Computed values

Crystal	Method	Remark	C-N distance in the transition state (breaking bond) [Å]	Magnitude of the transition state's imaginary frequency (rigid slab) [cm-1]	Net Bader charge on the adsorbate in the transition state [e]	Zero-point correction to the forward barrier [eV]
the reaction CH3C(CH3)NCHCH* → CH3C(CH3)N* + C2H2* on Al-terminated Ni2Al3(10-11)	rev-vdW-DF2	-	2.31	111	-2.47	-0.09
the reaction CH2N* → CH2* + N* on Si/Ti-terminated Ti5Si3(0001)	rev-vdW-DF2	the program warned about an electronic state	2.01	491	-1.96	-0.10
decomposition of adsorbed CH3N(CH3)CH2CH2NCH2 to adsorbed CH3N(CH3)CH2CH2N and adsorbed CH2 on Co/Si-terminated CoSi2(110)	rev-vdW-DF2	-	2.07	329	-1.46	-0.09